{"formula": "Bi2CuAgLi4", "sg": "R3m", "xc": "GGA-PBE", "density of states within about 0.2 eV of the Fermi energy [states/eV per atom]": 0.061}
{"formula": "GeBiSbTe4", "case": "sheet, uniaxial strain εyy = +2%, y in-plane and ⊥ shortest lattice vector", "xc": "PET-MAD-S 1.6 (machine-learned potential)", "strain energy [meV/atom]": 1.945, "uniaxial stress (tension positive) [N/m]": 1.369}
{"formula": "Ni2FeO4", "sg": "Fd-3m", "case": "under biaxial strain of +1.5% in the (001) plane", "xc": "GGA-PBEsol", "remark": "doubtful", "volume [Å3/atom]": 9.2}
{"formula": "Hf3GeO8", "sg": "P-43m", "xc": "GGA-PBEsol", "calculated VBM–CBM gap [eV]": 4.33}
{"formula": "Bi2Cd2Se5", "sg": "P-3m1", "xc": "r2SCAN+rVV10", "remark": "doubtful: it includes the strain energy of another functional's geometry", "enthalpy of formation [eV/atom]": -0.54}
{"formula": "HfZr3Nb2N6", "sg": "P3m1", "xc": "GGA-PBE", "remark": "doubtful: it includes the strain energy of another functional's geometry", "enthalpy of formation [eV/atom]": -1.58}
{"formula": "ZrAs2", "sg": "Pnma", "case": "+4.5% biaxial strain in the (100) plane, other dimensions held", "xc": "GGA-PBEsol", "density of states within about 0.4 eV of the Fermi energy [states/eV per atom]": 0.230}
{"formula": "Al2CuAg", "sg": "Pmm2", "xc": "PBE+D4", "density of states within about 0.2 eV of the Fermi energy [states/eV per atom]": 0.239, "⟨vF⟩ [10⁵ m/s]": 8.526}